Formula & Symmetry & Case & Functional & Remark & Result & experimental value \\
\hline
In2AsP & P-4m2 & neutral In-on-P antisite, 32-atom cell, from the pure elements & PBEsol & - & formation energy 2.22 eV & - \\
Al$_2$InN$_3$ & P3m1, #156 & neutral Al vacancy (site 4 of 4), supercell size: 36 atoms & r2SCAN & doubtful: the moment doesn't fit the electron count, so bands are partly filled on this k-mesh & computed max. energy gap near E$_F$ 0.560 eV; computed HOMO-LUMO gap 0.000 eV & - \\
cuprite Cu$_2$O & - & N dopant on an O site, doped with 25% nitrogen & PBEsol+D3(BJ) & - & computed max. energy gap near E$_F$ 0.809 eV; computed HOMO-LUMO gap 0.000 eV & undoped Cu2O (Pn-3m): band gap 2.2 eV (0 K) \\
LaLuO$_3$ & P3m1, #156 & (11$\bar{2}$0) slab, slab thickness = 7.5 Å & MACE-MPA-0+D3(BJ) (machine-learned potential) & - & surface energy per unit area 1.35 J/m^2 & - \\